Simulation summary

compound, symmetry, system, functional, remark, result
BaSrRhH5, #44, uniaxial strain ∥ [100]: +2.4%, HSE06, "doubtful: the k-points may have missed a band edge, or a crossing of bands", calculated smallest direct gap 1.300 eV
PbGe3C2, #156, under biaxial strain of -1.5% in the (11-20) plane, LDA, -, electronic density of states near the Fermi level (within about 0.2 eV) 0.122 states/eV per atom
Ti2CoAg, #139, -, r2SCAN, doubtful, polycrystalline transverse sound velocity 2.508 km s⁻¹; θD^el 336.5 K
Sc4SbS3, #25, -, MACE-MPA-0 (machine-learned potential), -, lowest zone-center optical phonon frequency (negative if imaginary) 83.82 cm-1
TaCo, #221, under biaxial strain of -2% in the (001) plane, PBEsol, not the ground state, average band velocity magnitude at EF 3.118 10⁵ m/s; spin polarization near EF -12.71 %; largest single-site spin moment (m_max) 0.886 μ_B; orbital moment m_orb of the most strongly magnetic element 0.074 μ_B; avg. in-plane stress (+ = tension) 3.070 GPa
YFe2CoC, P4/mmm, -, r2SCAN, -, D_calc 6.879 g/cm^3; average nearest-neighbor distance 2.177 Å; lattice constant a 4.005 Å; c 4.087 Å; average Y-site bond length (12 nearest neighbors) 2.851 Å
Ga2AlAs3, #36, "ordered, space group Cmc21, 44% unlike pairs", MACE-MPA-0 (machine-learned potential), -, formation energy from the elements -0.40 eV atom⁻¹
Pt8AgAu, #10, -, EAM (force field), -, atomic volume 15.3 Å³/atom